Calculated properties

According to r²SCAN on HSE06 geometries, a C(O)-Ta(Hf) pair in monoclinic HfO2 (space group P21/c) (charge -2, spin 1/2, on the O site with 4 Hf at a mean 2.20 Å, about C1 symmetry, nucleus: Hf with 6 O at 2.06 to 2.27 Å and 1 C at 2.19 Å, 3.42 Å from the atom with the most spin) has a Voronoi spin population of the atom of 0.025 electrons.